DFT results

## WF6 adsorbed at the fluorinated (-111) face of monoclinic HfO2, 18.3 F per square nanometre, coverage 0.76 per nm², intact
r2SCAN+rVV10 results
remark: the surface is metastable, as it has a lower form; a bond of the surface opens
shortest F_ads–Hf_surf bond distance: 2.40 Å
largest-magnitude change in W-F bond length on adsorption (signed): 0.067 Å